Calculated properties

With LAK on r2SCAN geometries, we obtain for F-43m ZnSe with [P_Se] = 1.4×10²¹ cm⁻³ (6.25% of Se sites) (periodically repeated neutral dopants, lattice constants fixed at the undoped r2SCAN values, no SOC) (remark: the same calculation in HSE06 missed its lab check) a calculated change in the band gap on doping (between the host-like band edges) of -0.053 eV.
Calculations on an N atom (in NH3, which has no bond to the surface; bonded to 3 H; accepting an H bond from N, donating an H bond to N) of reacted NH2 (turned into NH3 (with H from the slab, with no bond to the surface)) on (111) surface of TiN with a full NH overlayer where the next nitrogen layer would lie (coverage 1.08 × 10¹⁴ cm⁻²) with r2SCAN ΔSCF on r2SCAN+rVV10 geometries (remark: its lab check passed, but had no case like this; an idealized termination; other products may be lower) yield an initial-state part of the N 1s shift (relative to the substrate's own line) of -0.27 eV.
Calculations on the reaction Si2H6(g) → SiH3* + SiH3* (dissociative adsorption; SiH3 goes to the Ga atom and SiH3 to the As atom) at a threefold atom at the trench's edge and the dimer atom that it bears (bare Ga and bare As) on clean GaAs(001) β2(2×4) (slab model with a 2.55 nm² lateral cell) with ωB97M-V//r2SCAN+rVV10 (remark: r2SCAN+rVV10 missed its lab check on barriers) yield an activation barrier (from the adsorbed state) of 1.69 eV, a transition-state energy (relative to the separated reactants) of 1.02 eV, a reverse barrier of 2.27 eV and an overall barrier (largest rise from any state to a later one) of 1.69 eV.
With rev-vdW-DF2, we obtain for SiH$_2$I adsorbate on the Si-terminated (111) surface of CoSi$_2$ precovered with 3.4 C₂H₅C₅H₄ per nm² (slab area 1.49 × 10⁻¹⁴ cm² per cell) (remark: the layer rearranges into a higher form than its reference, and a lower one may exist; the layer has a lower arrangement that the search missed) a shortest bond from adsorbate Si to surface Co of 2.19 Å, a shortest bond from adsorbate Si to surface Si of 2.50 Å, a shortest bond from adsorbate H to surface Si of 1.69 Å, a longest Si-H bond length within the adsorbate of 1.70 Å and a Si-I bond length within the adsorbate of 2.54 Å.
Calculations on an O vacancy with added F near the interface of orthorhombic Hf0.5Zr0.5O2(100) on amorphous SiO2 (0.3 Å into the orthorhombic Hf0.5Zr0.5O2 from interface 1) with HSE06 (remark: one site in one model; not checked against measurements) yield a binding energy (positive if bound) relative to interstitial F 5.9 Å into the amorphous SiO2 (Fermi level at the VBM of orthorhombic Hf0.5Zr0.5O2) of 2.99 eV.
With harmonic transition-state theory on RPBE//rev-vdW-DF2, we obtain for the reaction NiCp(NO)* → Ni(Cp)* + NO* on Si-terminated NiSi2(111) precovered with 5.2 I per nm² (1.15 nm² cell) (remark: an adsorbed state may be short-lived; may be too fast, as any rise to the separated fragments isn't counted; the reactant is unbound in this method, so this means little) a log10 of the forward rate constant in s⁻¹ (200 °C) of 9.0, a log10 of the forward rate constant in s⁻¹ (300 °C) of 9.8 and a log10 of the forward rate constant in s⁻¹ (400 °C) of 10.4.
With HSE06, we obtain for P on C's site next to Ti on Si's site in 4H-SiC (P63mc) (on the quasi-cubic site of C and the quasi-cubic site of Si, net spin 0 μB at charge +1 and 1 μB at charge 0) (remark: such values missed their lab check) an emission width at 0 K (hole capture at charge 0) of 0.39 eV.
Calculations on a defect pair of a carbon-on-sulfur substitution and a titanium-on-molybdenum substitution in 2H-molybdenum disulfide (P6$_3$/mmc) (2H polytype, at the measured lattice, charge 0, Cs symmetry, local vibrational mode: the 2nd highest of 3) with r2SCAN yield an isotope shift of the harmonic wavenumber (¹³C in place of ¹²C at the defect's C) of -18.7 cm-1.
With HSE06, we obtain for V_Ge near the SiO$_2$/Si$_{0.5}$Ge$_{0.5}$(001) interface with Si$_{0.5}$Ge$_{0.5}$ coherently strained to Si (2.0 Å into Si$_{0.5}$Ge$_{0.5}$ from interface no. 2, site having 1 Ge and 3 Si atoms as bonding partners) (remark: one site in one model; one charge is only metastable; a nearby site is lower; a lower state of another sort isn't counted; the defect moves or rebonds away from this site; includes a wider rearrangement of the stack; not converged with the cell's size; this method missed its lab check) a vertical level above valence band of Si0.5Ge0.5 (charge -2 to -1) of 0.40 eV, a relaxation energy after the vertical transition (charge -2 to -1) of 0.41 eV and a mass-weighted displacement ΔQ between the charge states (-1/-2) of 3.1 amu^½ Å.
Calculations on the etch step (*O)2SiF2 + HF(g) → (*O)SiF3 + *OH (HF breaking the Si-O back bond; once the site has reacted with 1 HF) on α-quartz SiO$_2$(10$\bar{1}$0) with 7.6 vicinal silanols per nm² (simulation box with 1.31 nm² in-plane area) with r2SCAN+rVV10 (remark: charges from the smooth valence density) yield a total Bader charge of the atoms that came from the gas (at the transition state) of -0.10 e and a total Bader charge of the atoms that came from the gas (with the products adsorbed) of -0.15 e.
Calculations on aqueous [Bi(NO3)2(H2O)4]⁺ (distorted dodecahedral, singlet, ligand bound by 4 O; ligand, in any protonation state: nitrate) with ωB97M-V/SMD//B3LYP-D4 with no outer waters yield an intrinsic atomic orbital charge on Bi of 1.84 e, a mean intrinsic atomic orbital charge per NO3 ligand of -0.73 e, a mean intrinsic atomic orbital charge per water ligand of 0.16 e and an intrinsic atomic orbital charge on the most positive H of 0.439 e.
With ωB97M(2) with measured sublimation enthalpies, we obtain for the reaction Mo((CH3)3CN)2Cl2(g) + 3/2 CH3OH(g) → Mo(s) + 2 CH3C(CH3)NH(g) + 3/2 CO(g) + 2 CH4(g) + 2 HCl(g) (remark: the same calculation in ωB97M-V missed its lab check) a reaction enthalpy at 298 K of 1.90 eV.
With transition-state theory on r2SCAN+rVV10, we obtain for the reaction H(g) + F* → HF(g) (abstraction by a radical) at a surface C atom on otherwise H-passivated diamond(001)-2×1 (with an H-terminated C neighbour, 1.01 nm² supercell) (remark: this method missed its lab check on barriers) a log10 of the rate of crossing the barrier in s⁻¹ (from the gas at 1 Torr, per free site, 700 °C) of 1.5, a log10 of the rate of crossing the barrier in s⁻¹ (from the gas at 1 Torr, per free site, 900 °C) of 2.3 and a log10 of the rate of crossing the barrier in s⁻¹ (from the gas at 1 Torr, per free site, 1100 °C) of 2.8.
Calculations on interstitial F in amorphous In-Ga-Zn oxide (In:Ga:Zn = 5:1:6) (at a site where it rests at charge -1 as a fluoride ion, with F bonded to Zn at 2.02 Å, In at 2.05 Å, Fermi level at the conduction band minimum, against ½F2) with r2SCAN (remark: a learned potential made the glass; not checked against measurements; one site in one model) yield a formation energy (charge -1) of -2.96 eV.
With harmonic transition-state theory on optB88-vdW//rev-vdW-DF2, we obtain for Al(C$_2$H$_5$)I(ads) → Al(C$_2$H$_5$)(ads) + I(ads) on Al/Cu-terminated η2-CuAl(001) in the b < c < a axis setting (remark: the same calculation in rev-vdW-DF2 missed its lab check on barriers; the saddle has no imaginary mode on a rigid slab) a log10 of the forward rate constant in s⁻¹ (200 °C) of 9.8, a log10 of the forward rate constant in s⁻¹ (300 °C) of 10.2, a log10 of the forward rate constant in s⁻¹ (400 °C) of 10.5 and a log10 of the backward rate constant in s⁻¹ (300 °C, per site at unit coverages) of 9.3.
With r2SCAN, we obtain for AlN (P63mc) with C on 2.78% of the Al sites (1.3×10²¹ cm⁻³) (periodic array of neutral dopants, at the undoped r2SCAN lattice, site symmetry m, no spin-orbit coupling) (remark: not checked against measurements) a magnetic moment per dopant of 1 μB, a magnetic moment on C of 0.46 μB and a magnetic moment on C's neighbors of 0.02 μB.
Calculations on a fluorine-on-tellurium substitution in zinc-blende cadmium telluride (charge +1, atom: Cd with 3 Te at 2.76 Å, 4.1 Å from the defect) with HSE06 ΔSCF on r2SCAN geometries (remark: such values missed their lab check, which had only other elements) yield a core-level Cd 3d binding-energy shift (relative to the perfect crystal) of 0.74 eV.
Calculations on the band of the twist of CH2 bonded to three Ru (mixed with the antisymmetric Ru-C stretch of CH2 bonded to three Ru; one mode per cell) at the reacting site after the step Me* → CH2* + H* (earlier: Me is adsorbed alone) on bare Ru(0001) (1.0 nm² cell) with PBEsol (remark: such values missed their lab check in r2SCAN+rVV10; the product may have lower forms) yield a harmonic wavenumber of 428 cm-1.
With r2SCAN, we obtain for an O atom (bonded to 3 In and 1 Zn at 2.00 to 2.37 Å) in amorphous In-Ga-Zn-O (In:Ga:Zn = 5:1:3) (quenched structure 5, no defects) (remark: such values missed their lab check; a learned potential made the glass) a quadrupole coupling C_Q of ¹⁷O of 1.23 MHz and a field-gradient asymmetry η of 0.40.
With r2SCAN, we obtain for an O atom (bonded to 2 In and 2 Ga; 3.73 Å from the defect) at an O vacancy holding one H (charge +1; as H on metal; the missing O was bonded to 2 In, 1 Ga and 1 Zn; nearest metals In at 2.0 Å, In at 2.1 Å, Ga at 2.7 Å, Zn at 2.9 Å and Zn at 3.0 Å) in amorphous In-Ga-Zn-O (In:Ga:Zn = 3:2:1) (remark: such values missed their lab check; a learned potential made the glass) a quadrupole coupling C_Q of ¹⁷O of 2.14 MHz and a field-gradient asymmetry η of 0.71.
Calculations on a defect pair of a boron-on-aluminum substitution and a calcium-on-aluminum substitution in 2H-aluminum nitride (spin-1/2 center with charge 0, near-Cs symmetry) with r2SCAN on HSE06 geometries yield a net spin on all the Al atoms of 0.00 electrons, a net spin on all the B atoms of 0.00 electrons, a net spin on all the Ca atoms of 0.00 electrons and a net spin on all the N atoms of 1.00 electrons.
With PBEsol ΔSCF on r2SCAN+rVV10 geometries, we obtain for a surface Hf atom (bonded to 6 O, and to N of the adsorbate; 1.5 Å below the adsorbate-free surface's top heavy atom) beside the adsorbed product of the step O-H* + Ta(NMe2)5 → O-Ta(NMe2)4* + HNMe2 on HfO$_2$($\bar{1}$11) (monoclinic, hydroxylated, 2.3 terminal OH nm⁻² + 2.3 bridging OH nm⁻²) (coverage 0.76 × 10¹⁴ cm⁻²) (remark: its lab check passed, but had no case like this; the product may have lower forms; less sure for a transition metal in a compound) a core-level Hf 4f7/2 binding-energy shift (relative to the substrate's own line) of -0.01 eV.
With HISS, we obtain for O on N's site next to a vacancy of Ga in wurtzite GaN (P63mc) (net spin 1 μB at charge -1 and 0 μB at charge -2) (remark: such barriers missed their lab check, and real ones can be far lower) a classical capture barrier from the configuration-coordinate curves (electron capture at charge -1) of 0.34 eV, a Marcus capture barrier (electron capture at charge -1) of 0.38 eV and a Marcus capture barrier (hole capture at charge -2) of 0.82 eV.
Calculations on Al(CH$_3$)F$_2$ on Al-terminated NiAl(100) with detailed balance with unit sticking on RPBE//rev-vdW-DF2 (remark: the same calculation in rev-vdW-DF2 missed its lab check on binding energies) yield a log10 of the desorption rate constant in s⁻¹ (200 °C) of -1.7, a log10 of the desorption rate constant in s⁻¹ (300 °C) of 1.5 and a log10 of the desorption rate constant in s⁻¹ (400 °C) of 3.8.